| Compound | Case | Theory | Remark | Energy difference ΔE relative to the bulk tetragonal rutile (P42/mnm) phase [meV per cation] | Bulk transformation energy from rutile (P42/mnm) to the polymorph from which the slab was cut [meV per cation] |
|---|---|---|---|---|---|
| free-standing α-PbO$_{2}$-type (Pbcn) TiO$_{2}$(100) slab with 5 cation layers | indexed on a 4.5 × 5.5 × 4.9 Å cell, bare | HSE06 on r²SCAN+rVV10 geometries | not checked against measurements; these methods wrongly put other TiO2 phases below rutile | 424.5 | -6.7 |